Simulation summary

We ran r2SCAN+rVV10 on Ir on free-standing pristine 1L h-BN under +4% biaxial strain (tensile) (where it lands) and found that its Bader effective charge of Ir, positive for electron loss is -0.02 e, its site-projected moment of Ir (Hirshfeld scheme) is 0.98 Bohr magnetons, its net spin moment is 1 Bohr magnetons, its nearest-neighbour Ir–N distance is 2.02 angstrom and its nearest-neighbour Ir–B distance is 2.31 angstrom.

When a parallel bilayer of MgCl2 on H-MoTe2 midway between AbA BcA and AbA CaB stacking (sites lettered from the bottom, anions in capitals, strained to a common lattice) is calculated with rev-vdW-DF2 (remark: not checked against measurements; sensitive to the choice of valence shells), the relative energy vs. AbA BcA stacking is 13.13 meV per unit cell and the vdW gap d_vdW (atomic plane to atomic plane) is 3.518 angstrom.

When NH3 on Rh(111) with 7.0 preadsorbed Cl atoms per nm² (1.01 nm² cell) is calculated with rev-vdW-DF2, the adsorbate net charge from Bader charge analysis is 0.23 e, the ΔΦ_ads is -0.08 eV and the highest-frequency harmonic mode of the adsorbate is 3270 cm⁻¹.

We ran harmonic transition-state theory on RPBE//rev-vdW-DF2 on the bond scission step MoON* → MoO* + N* on the Mo/N-terminated (001) facet of β-Mo2N and found that its log10 of the rate constant of the forward reaction in s⁻¹ at 200 °C is 1.1, its log10 of the rate constant of the forward reaction in s⁻¹ at 300 °C is 3.2, its log10 of the rate constant of the forward reaction in s⁻¹ at 400 °C is 4.7 and its log10 of the reverse rate coefficient in s⁻¹ per surface site at 300 °C, for unit coverages of the reacting species is 5.8.

When the dissociation of adsorbed TiHNF into adsorbed TiHF and adsorbed N on the N/Ti-terminated (100) surface of TiN is calculated with r2SCAN+rVV10//rev-vdW-DF2 (remark: this method puts whole depositions too far uphill), the ΔE of reaction with adsorbates at infinite separation is 2.98 eV.

When monolayer MoTe2 with an adsorbed Mo_3 cluster (lowest form found, unreacted with the surface) is calculated with rev-vdW-DF2 (remark: the same calculation in r2SCAN+rVV10 missed its lab check; the flat form isn't level), the E_f/atom, referenced to the bulk metal is 3.47 eV and the average binding energy per atom of the supported cluster, free-atom reference (positive = bound) is 3.29 eV.

When a Ga atom (neighbours O at 1.87, 1.95 and 1.97 Å; H at 1.77 Å; nearest metal Zn at 2.71 Å; 1.63 Å from the defect) with the most spin in its sphere at an O vacancy holding one H (charge 0; as H on metal; the missing O was bonded to 1 Ga and 3 Zn; nearest metals Ga at 1.6 Å, Zn at 2.0 Å, Zn at 2.1 Å, Zn at 2.8 Å and Ga at 3.2 Å) in amorphous Ga-Zn oxide (Ga:Zn = 1:5) is calculated with HSE06 on r2SCAN geometries (remark: not checked against measurements; a learned potential made the glass; this method's Ga and In couplings were 30 to 70% too small in two measured radicals; the isotropic part lacks core polarization; this form is never the stable one in HSE06), the a_iso for ⁶⁹Ga is 1297 MHz, the ⁶⁹Ga principal HFCC (smallest in magnitude) is 1239 MHz, the ⁶⁹Ga hyperfine coupling Ayy (intermediate-magnitude principal value) is 1245 MHz and the largest-magnitude principal value of the ⁶⁹Ga hyperfine tensor is 1406 MHz.

When the reaction Ru(acac)* + H* → Ru* + Hacac* on Al-terminated RuAl(100) (Hacac: acetylacetone (enol), acac: acetylacetonate) is calculated with optB88-vdW//rev-vdW-DF2 (remark: the same calculation in rev-vdW-DF2 missed its lab check; the barrier may be far too high, as the path may not begin at the reactant's lowest pose; only an estimate, as no saddle converged), the energy barrier measured from the isolated adsorbed reactants is 1.95 eV.

When gaseous LaCl2(NCO) (name: dichloro(isocyanato)lanthanum) is calculated with ωB97M-V//ωB97X-D3(BJ), the cation relaxation energy (E_relaxed − E_neutral geometry) is -0.71 eV and the E(anion, optimized) − E(anion, neutral geometry) is -0.11 eV.

When the reaction Co(iPr-amd)2* → Co(CH3CH(CH2)NC(CH3)NCH(CH3)CH3)(iPr-amd)* + H* on Co(0001) (iPr-amd: N,N'-diisopropylacetamidinate) is calculated with harmonic transition-state theory on rev-vdW-DF2 (remark: this method missed its lab check on barriers), the log10 of the rate constant of the forward reaction in s⁻¹ at 200 °C is 2.9, the log10 of the rate constant of the forward reaction in s⁻¹ at 300 °C is 4.3, the log10 of the rate constant of the forward reaction in s⁻¹ at 400 °C is 5.2, the log10 of the reverse rate coefficient in s⁻¹ per surface site at 300 °C, for unit coverages of the reacting species is 0.0 and the reactive sticking coefficient at 300 °C (log10) is 0.0.

We ran LAK on r2SCAN geometries on an O atom (bonded to 1 Ga and 2 Zn; 2.82 Å from the defect) at an O vacancy holding two H (charge 0; as two H on metals; the missing O was bonded to 1 Ga and 2 Zn; nearest metals Zn at 1.7 Å, Ga at 2.2 Å, Zn at 2.6 Å, Zn at 3.3 Å and Ga at 3.7 Å) in a-InGaZnO4 at a low density of 5.53 g/cm³ (remark: such values missed their lab check; a learned potential made the glass; includes a lasting rearrangement of the glass) and found that its C_Q(¹⁷O) is 3.57 MHz.

We ran rev-vdW-DF2 on atomic F adsorbed on Ni/Si-terminated NiSi(010) (axes b < a < c) and found that its ZPE change on adsorption is 0.05 eV, its adsorbate net charge from Bader charge analysis is -0.88 e, its work function change upon adsorption at one adsorbate per 1.16 nm² is 0.16 eV and its highest-frequency harmonic mode of the adsorbate is 603 cm⁻¹.

When Ta(N(CH3)2)5 adsorbed on the Si-terminated TaSi2(10-12) surface is calculated with detailed balance with unit sticking on optB88-vdW//rev-vdW-DF2 (remark: the same calculation in rev-vdW-DF2 missed its lab check on binding energies), the log10(k_des/s⁻¹) at 200 °C is 6.4, the log10(k_des/s⁻¹) at 300 °C is 8.4 and the log10(k_des/s⁻¹) at 400 °C is 9.8.

We ran r2SCAN+rVV10 on the etch step *Mg + *OH + HBr(g) → *Mg-Br + H2O(g) (HBr turning OH into H2O; once the site has reacted with 1 HBr) on clean MgO(100) surface (1.41 nm² cell) and found that its calculated initial thin-slab band gap including surface states is 3.88 eV, its calculated E_gap (thin slab, incl. surface states, TS) is 3.74 eV and its calculated thin-slab band gap including surface states after the reaction step and removal of any gaseous product is 3.16 eV.

When gaseous AlH(OH)⁺ (singlet, cation of: hydrido(hydroxo)aluminium) is calculated with ωB97X-D3(BJ), the charge on the Al atom from Hirshfeld population analysis (HPA) is 1.11 e, the Hirshfeld charge on the terminal H atom bonded to the central Al is -0.01 e and the OH group charge (Hirshfeld) is -0.10 e.

We ran HSE06 on r2SCAN+rVV10 geometries on HfO2:Zr in the polar orthorhombic phase at 25% cation substitution, the dopants filling adjacent (010) cation planes in turn (stress-free, Hf24Zr8O64 cell, uniform polarization reversal with the polar and spacer layers swapping roles) (remark: another path to the same state is lower) and found that its calculated band gap (at the transition state) is 6.50 eV.

We ran CCSD(T)-corrected RPA+rSE//r2SCAN+rVV10 on adsorbed ZrCl4 on TMS-capped α-cristobalite SiO2(101), 2.4 O-TMS/nm² and 2.4 OH/nm² (coverage 0.61 per nm², intact) (remark: not checked against measurements; distant slab atoms move, so it may depend on the cell's size; one of several forms of this termination) and found that its Ead (negative values indicate attraction to the surface) is -0.96 eV.

When the recoil ejection of Mo from the surface of initially clean Mo(110) with 4.8 H atoms added per nm² (kick along the outward normal to the Mo atom, which has 10 Mo-Mo and 2 Mo-H bonds to the surface and lies 1.10 Å below the highest atom, 0.84 nm² cell at 0 K) is calculated with DFT (r2SCAN), the mean length of its Mo-Mo bonds to the surface (before the kick) is 2.88 Å, the mean length of its Mo-H bonds to the surface (before the kick) is 2.01 Å, the atoms-in-molecules (AIM) charge on the kicked Mo before the impulse is 0.21 e, the avg. Bader charge (bonded H neighbors, pre-kick) is -0.44 e and the avg. Bader charge (bonded Mo neighbors, pre-kick) is 0.08 e.

We ran DD-r2SCAN on the V_O defect in α-Al2O3 (net spin 1 μB at charge -1 and 0 μB at charge -2) (remark: one charge is never the lowest (negative U)) and found that its generalised configuration coordinate offset ΔQ between the -1 and -2 charge states is 2.22 amu^½ Å and its ΔR_max between charge states -1 and -2 is 0.29 angstrom.

We ran DFT (PBEsol) on wurtzite GaN with 41.7% Gd on the cation sublattice (stress-free, one quasi-random Ga28Gd20N48 cell, lowest unconstrained path found for polarization reversal in 48 formula units) (remark: not checked against measurements) and found that its ΔEsw (switching barrier) is 43.2 meV per formula unit.

When a substitutional erbium impurity at the carbon site in zincblende silicon carbide (using elemental reference phases for the atomic chemical potentials) is calculated with rev-vdW-DF2 with HSE06 band edges (remark: not converged with the cell's size; the guest's 4f shell is frozen; not checked against measurements), the midgap formation energy is 8.57 eV and the most stable charge state with the Fermi level at midgap is 2 e.

When Ru single atom + V_Se(top) in free-standing GaSe monolayer is calculated with RPBE on r2SCAN+rVV10 geometries (remark: the same calculation in r2SCAN+rVV10 missed its lab check; the highest hop lies on one face, not in the crossing), the transition-state energy for penetration relative to the free atom is -1.11 eV and the transition-state energy for passing through the sheet, relative to an adatom on the pristine sheet is 0.01 eV.

When the Sc_Ga defect in beta-Ga2O3 in C2/m, #12 (octahedral Ga site, neutral, 1e20 defects/cm³, averaged over directions) is calculated with PBEsol (partly with r2SCAN force constants) + T-matrix and Boltzmann transport (remark: the same calculation in r2SCAN missed its lab check; probably a little high, from the phonon mesh), the drop in κ_lat at T = 300 K is 2.9 % and the 1/κ_defective − 1/κ_pristine at 300 K is 1.7 m K/kW.

When Sn_Hf–V_O in monoclinic HfO2 in P2_1/c, #14 (on the O site with 3 Hf neighbours at a mean 2.08 Å, net spin 1 μB at charge +1 and 0 μB at charge 0) is calculated with HISS (remark: one charge is never the lowest (negative U)), the generalised configuration coordinate offset ΔQ between the +1 and 0 charge states is 4.68 amu^½ Å and the ΔR_max between charge states +1 and 0 is 0.37 angstrom.